InBi (space group P4/nmm, No. 129), +3% biaxial strain in the (100) plane by DFT (r2SCAN) (remark: without LO-TO splitting) → highest zone-center phonon 134 cm⁻¹
Ti2Cr2C3 (space group C2/m) by DFT (r2SCAN) → volume 10.5 Å³ per atom